Computed values

Ru2Ni (space group P-3m1) / DFT (LDA) / N(E) within ~0.2 eV of EF 1.405 states/eV per atom / average band velocity magnitude at EF 3.616 10⁵ m/s